Calculations on a nanosheet of CdPb3O4 (isotropic in-plane strain of +0.8%) with rev-vdW-DF2 yield an avg. NN distance r_NN of 2.311 Å, a thickness excluding van der Waals radii of 6.436 Å, a minimum distance from O to its nearest neighbors of 2.204 Å and a distance from oxygen to the furthest atom in its first coordination sphere of 2.377 Å. With GGA-PBE, we obtain for rhombohedral GaAlO3 (R3) an average electron effective mass of 0.32 m0.